monoclinic MgCd₂C₃N₆ [C2/m, No. 12], (010) facet, 10.3 Å film by HSE06@PBE => ionization potential (IP) 5.7 eV
alpha-GeTe [R3m], (11-20) surface, 16.9 Å film by SCAN => ionization potential (IP) 4.9 eV
BN [P-6m2], sheet, 5 layers by r2SCAN+rVV10 => ionization potential (IP) 6.0 eV
monoclinic ordered SnS₀.₅Se₁.₅ [Pm, No. 6], nanosheet, 2 layers by rev-vdW-DF2 (remark: doubtful) => ionization potential (IP) 6.3 eV
RbKS3 [Cmc21], (100) surface, 11.0 Å film by HSE06@PBE => ionization potential (IP) 5.3 eV
Hf₃Se₅S, nanosheet by hybrid DFT (HSE06) => ionization potential (IP) 6.3 eV
orthorhombic TiVO₄ [Cmmm, No. 65], (100) facet, 6.4 Å film by DFT (r2SCAN) => ionization potential (IP) 6.2 eV
hafnium(IV) sulfide, nanosheet by DFT (PBEsol) => ionization potential (IP) 6.9 eV
cubic magnesium monoxide [Fm3̄m, No. 225], (110) facet, 8.9 Å film by HSE06@PBE => ionization potential (IP) 6.0 eV; vs expt.: MgO (Fm-3m): ionisation energy 6.7 eV (MIES)
rhombohedral diantimony tritelluride [R3̄m, No. 166], nanosheet, 3 layers by revPBE+D3(BJ) => ionization potential (IP) 4.4 eV
YAlO3 [R-3c], (11-20) surface, 10.6 Å film by DFT (PBEsol) => ionization potential (IP) 6.4 eV
chalcopyrite MgSnP₂, (110) facet, 4.2 Å film by DFT (PBE) => ionization potential (IP) 5.7 eV
tetragonal ordered Sn₀.₅Si₀.₅O₂ [P4̄2₁m, No. 113], (100) facet, 8.9 Å film by PW91 => ionization potential (IP) 7.7 eV
rocksalt lithium chloride [Fm3̄m, No. 225], (110) facet, 12.6 Å film by DFT-LDA => ionization potential (IP) 6.8 eV
ScGaO3 [Pnma], (001) surface, 10.0 Å film by DFT (PBEsol) => ionization potential (IP) 6.4 eV
rhombohedral PdPtTe₂ [R3m, No. 160], (112̄0) facet, 4.0 Å film by DFT-LDA => ionization potential (IP) 5.4 eV
akimotoite (magnesium metasilicate) [R3̄, No. 148], (101̄1) facet, 11.7 Å film by DFT (PBE) => ionization potential (IP) 5.5 eV
InGaAsP [P3m1], (11-20) surface, 8.3 Å film by DFT-LDA => ionization potential (IP) 5.5 eV
hexagonal Y₂OTe₂ [P6̄m2, No. 187], (112̄0) facet, 8.0 Å film by DFT (PBE) => ionization potential (IP) 4.3 eV
SnGe5 [P3m1], (11-20) surface, 8.4 Å film, hydrogen-capped by PBE+D3 => ionization potential (IP) 4.6 eV
orthorhombic InGa₂As₃ [Imm2, No. 44], (010) facet, 18.3 Å film by HSE06@PBE => ionization potential (IP) 5.2 eV
monoclinic magnesium metavanadate [C2/m, No. 12], (110) facet, 9.8 Å film by DFT (PBE) => ionization potential (IP) 7.4 eV
zincblende indium monobismuthide, (110) facet, 11.8 Å film by optB88-vdW => ionization potential (IP) 4.2 eV
rock-salt PbSe [Fm-3m], (001) surface, 9.3 Å film by DFT (PBEsol) => ionization potential (IP) 4.4 eV
VF4, sheet by DFT (r2SCAN) => ionization potential (IP) 8.1 eV
trigonal NiAs₂O₆ [P3̄1m, No. 162], (112̄0) facet, 9.7 Å film by DFT (PBE) => ionization potential (IP) 6.9 eV
orthorhombic bismuth orthophosphate [Cmcm, No. 63], (001) facet, 14.4 Å film by SCAN => ionization potential (IP) 7.5 eV
monoclinic TiSnSe₄ [P2₁/m, No. 11], nanosheet, 1 layer by r2SCAN+rVV10 => ionization potential (IP) 5.8 eV
In3GaSe3S, sheet by hybrid DFT (HSE06) => ionization potential (IP) 6.5 eV
BiTeCl [P63mc], sheet, 1 layer by DFT-LDA (remark: doubtful) => ionization potential (IP) 7.1 eV
α-SnS [Pnma], sheet, 3 layers by HSE06@PBE => ionization potential (IP) 4.6 eV; vs expt.: SnS (Pnma): ionisation energy 4.71 eV (single crystal, 300 K, XPS)
monoclinic InSbTe₃ [Cc, No. 9], (010) facet, 8.2 Å film by DFT (PBE) => ionization potential (IP) 5.3 eV